Computed values

| crystal | space group | system | theory | remark | result |
|---|---|---|---|---|---|
| diamond cubic Si | - | sulfur at a substitutional site paired with interstitial oxygen, net charge 0 e | r2SCAN | such values missed their lab check; one k-point can split like atoms by about 0.3 eV; the frozen core may make Si's shifts 10 to 20% too large | average initial-state Si 2p core-level shift (CLS, binding-energy scale) from pristine bulk for 2 atoms in the shell 4.0 Å from the defect center, lower in value of the shell's 2 environments -0.21 eV; average initial-state Si 2p core-level shift (CLS, binding-energy scale) from pristine bulk for 2 atoms in the shell 4.0 Å from the defect center, higher in value of the shell's 2 environments -0.07 eV; ΔE_B(Si 2p) relative to the perfect crystal (initial state, mean of 2 atoms 4.5 Å from the defect centre) -0.11 eV; Si 2p E_B(defective) − E_B(pristine) in the initial-state picture for an atom 4.6 Å from the defect centre -0.02 eV |
| quartz (SiO2) | P3_221, no. 154 | hafnium-on-silicon substitution paired with interstitial hydrogen, net charge -1 e | r2SCAN | such values missed their lab check; the frozen core may make Si's shifts 10 to 20% too large | Si 2p E_B(defective) − E_B(pristine) in the initial-state picture for an atom 2.2 Å from the defect centre -1.51 eV; Si 2p E_B(defective) − E_B(pristine) in the initial-state picture for an atom 3.0 Å from the defect centre -1.29 eV; Si 2p E_B(defective) − E_B(pristine) in the initial-state picture for an atom 3.5 Å from the defect centre -0.81 eV; Si 2p E_B(defective) − E_B(pristine) in the initial-state picture for an atom 3.8 Å from the defect centre -1.01 eV; Si 2p E_B(defective) − E_B(pristine) in the initial-state picture for an atom 4.1 Å from the defect centre -1.04 eV |
| β-Si3N4 | - | vacant silicon site, q = -2, N site (3 × Si, 1.73 Å) | r2SCAN | such values missed their lab check; the frozen core may make Si's shifts 10 to 20% too large | Si 2p E_B(defective) − E_B(pristine) in the initial-state picture for an atom 1.6 Å from the defect centre -0.66 eV; Si 2p E_B(defective) − E_B(pristine) in the initial-state picture for an atom 2.0 Å from the defect centre -0.57 eV; ΔE_B(Si 2p) relative to the perfect crystal (initial state, mean of 2 atoms 3.2 Å from the defect centre) -1.94 eV; ΔE_B(Si 2p) relative to the perfect crystal (initial state, mean of 2 atoms 4.1 Å from the defect centre) -1.93 eV |
| 4H-SiC | P6_3mc, no. 186 | carbon-on-silicon antisite paired with a chlorine-on-carbon substitution, 4H polytype, +1 charge state, C site with 4 Si neighbors at 1.88–1.90 Å and Si site with 4 C neighbors at 1.88–1.89 Å | r2SCAN | such values missed their lab check; the frozen core may make Si's shifts 10 to 20% too large | average initial-state Si 2p core-level shift (CLS, binding-energy scale) from pristine bulk for 2 atoms in the shell 3.0 Å from the defect center, lower in value of the shell's 2 environments 1.23 eV; initial-state ΔE_B(Si 2p) w.r.t. perfect crystal (one atom at r = 3.0 Å from defect center, higher-valued of 2 site types at this r) 1.30 eV; ΔE_B(Si 2p) relative to the perfect crystal (initial state, mean of 3 atoms 3.5 Å from the defect centre) 0.02 eV |